SrZrO3 (space group I4/mcm, tetragonal), cell parameters taken from BaZrO3
functional: HSE06@PBE
computed band gap: 5.27 eV

Tl2N2O3S3 (space group Pm, monoclinic), cell parameters taken from Cs2N2O3S3
functional: HSE06@PBE
computed band gap: 1.74 eV

LiMnO2 (space group P2/c), at 6 GPa
functional: PBE0
computed band gap: 4.00 eV

SnSi3C4 (space group Pm)
functional: PBE
computed band gap: 0.00 eV

SnTiS2Se2 (space group P2/m), on the lattice of SnHfS2Se2
functional: PBE+D3(BJ)
computed band gap: 0.00 eV

MgPb2S2Se (space group P3m1, trigonal), cell parameters taken from MgCd2S2Se
functional: WC
computed band gap: 0.37 eV

Mg5Sn2O7 (space group C2/m), on the lattice of Mg5Zn2O7
functional: HSE03
computed band gap: 0.69 eV

V4Ni4PbSi3 (space group P-43m, cubic)
functional: r2SCAN
remark: doubtful
computed band gap: 0.00 eV

PbSnSeTe (space group P4/mmm, tetragonal), under uniaxial strain of -1.5% in the [100] direction
functional: AM05
computed band gap: 0.00 eV

Al (space group P6/mmm, hexagonal)
functional: PBE
computed band gap: 0.00 eV
experimental value: Al (Fm-3m): band gap 0 eV (a metal, no gap)

ordered GaP0.5As0.25Sb0.25 (space group Cm, monoclinic), cell parameters taken from In4P2AsSb
functional: LDA
computed band gap: 0.00 eV

L12 TiZn3 (space group Pm-3m, cubic), under uniaxial strain of +1% in the [110] direction
functional: LDA
computed band gap: 0.00 eV

LaTiFe4Si4 (space group C2/m, monoclinic), +3% axial strain along [010] at fixed cross-section
functional: BLYP
computed band gap: 0.00 eV

AgCuZn2 (space group P4/mmm, tetragonal), under uniaxial strain of +1.5% in the [110] direction
functional: PBEsol
computed band gap: 0.00 eV

K5RbS6 (space group Amm2, orthorhombic), -4.5% (100) biaxial strain
functional: LDA
computed band gap: 1.12 eV

GaAlAs2 (space group P3m1)
functional: GW (G₀W₀@PBE)
computed band gap: 1.49 eV